According to LDA, InB3N2As2 (space group Pmm2) (remark: doubtful: it relaxed to a cell whose proportions differ from the given one's by over 8%) has a volume of 14 A^3/atom.